Simulation summary

crystal  symmetry  functional  remark  result  measured
RbKPdTe$_{2}$ (rubidium potassium palladium telluride)  Pmmn, No. 59  r2SCAN+rVV10  -  mean atomic volume 33.2 Å³ per atom  -
SnPH$_{2}$I  Immm, No. 71  DFT-r2SCAN  -  theoretical Kane energy E$_{P}$ of the lowest direct interband transition 0.18 eV; theoretical offset of the absorption edge above E$_{g}$ 0.61 eV  -
Tl$_{2}$Cu$_{2}$Hf$_{3}$Se$_{8}$ (thallium copper hafnium selenide)  C2/m, No. 12  r2SCAN+rVV10  -  τ$_{4ph}$⁻¹/τ$_{tot}$⁻¹ for heat-carrying modes (r2SCAN-BTE, T = 300 K) 17 %; r2SCAN-BTE phonon thermal conductivity at room temperature, maximised over all directions 2.07 W/(m·K)  -
CaPb$_{3}$Br$_{8}$ (calcium lead bromide)  R$\bar{3}$m, No. 166  r2SCAN+rVV10  without LO-TO splitting  maximum zone-center phonon frequency (no LO-TO splitting) 226 1/cm  -
alpha-cristobalite SiO$_{2}$  P4$_{1}$2$_{1}$2, No. 92  r2SCAN+rVV10  -  lowest optical phonon frequency ω$_{opt}$(Γ) 65 1/cm; maximum phonon frequency ω$_{max}$ at Γ (with NAC) 1238 1/cm  -
As$_{2}$Te$_{3}$  P6$_{3}$mc, No. 186  rev-vdW-DF2  -  formation energy from the elements 0.00 eV atom⁻¹  As2Te3 (monoclinic, C2/m): formation enthalpy = -37.7 kJ/mol (298.15 K)
CHAsO  P3m1  optB86b-vdW  -  total magnetic moment per atom 0.00 μ_B/atom  -
ReRhPt  Pnma  DFT-r2SCAN  -  mean atomic volume 14.3 Å³ per atom  -
CaLaBi  I4/mmm  isotropic Eliashberg theory in r2SCAN  -  superconducting critical temperature T$_{c}$ (isotropic Migdal–Eliashberg, r2SCAN) 0.0 K  -
intermetallic Zr$_{6}$CuBi$_{2}$  P$\bar{6}$2m, No. 189  PBEsol with the coupling to phonons  -  Sommerfeld coefficient 25.58 mJ/(mol K²)  -
SbAsTe$_{3}$  P$\bar{3}$m1, No. 164  rev-vdW-DF2  -  total magnetic moment per atom 0.00 μ_B/atom  -
Ca3La(BO3)3  Amm2  DFT-PBEsol  -  formation energy from the elements -3.00 eV atom⁻¹  -
Na$_{2}$CuP (sodium copper phosphide)  Cmcm, No. 63  DFT-r2SCAN  -  r2SCAN-calculated ε$_{inf}$ 8.87  -
intermetallic Lu$_{4}$RuOs  I422, No. 97  DFT-r2SCAN  -  crystal density 12.22 g/cm3; signed distance to the hull of all other phases (positive above) 25 meV per atom; E$_{coh}$ 5.66 eV atom⁻¹; D(E$_{F}$) 0.53 per eV per atom  -
Ba$_{3}$Mn$_{2}$Cd$_{4}$Sb$_{6}$ (barium manganese cadmium antimonide)  I4/mmm, No. 139  r2SCAN+rVV10  -  formation energy from the elements -0.67 eV atom⁻¹  -
B1 ThSe  -  r2SCAN+rVV10  -  total magnetic moment per atom 0.00 μ_B/atom  -